DFT results

Mg2Ra2SbPH2 [Pm, monoclinic] by r2SCAN+rVV10 (remark: doubtful: it includes the strain energy of another functional's geometry) → energy of mixing ΔE_mix (reference states: RaMgPH and RaMgSbH, both in space group P3m1) 9.108 meV/atom
Mg4Ra4Sb3PH4 [P3m1, trigonal] by r2SCAN+rVV10 (remark: doubtful: it includes the strain energy of another functional's geometry) → energy of mixing ΔE_mix (reference states: RaMgPH and RaMgSbH, both in space group P3m1) 5.678 meV/atom